DFT results

Within r2SCAN meta-GGA, Sr2CaBiO6 (C2/m) is found to have a net spin moment of 0.10 μ_B/atom.